First-principles data

[SOGGA] cobalt monoselenide, Te_Se defect in a sheet, sublattice concentration 1/18 (remark: doubtful): E_vac − EF = 4.28 eV